According to DFT-r2SCAN, a neutral O vacancy defect in WSc2O6 [P4_2/mnm] (Wyckoff 4f, x = 0.29, y = 0.29, z = 0, oxygen-rich growth conditions) has a unrelaxed formation energy of 6.80 eV and a change of net moment of 2 μB.